Calculated properties

Y2CoGa (space group Amm2)
functional: DFT-r2SCAN
mean net atomic charge of Y from Bader analysis: 1.48 e
mean net atomic charge of Co from Bader analysis: -1.48 e
mean net atomic charge of Ga from Bader analysis: -1.47 e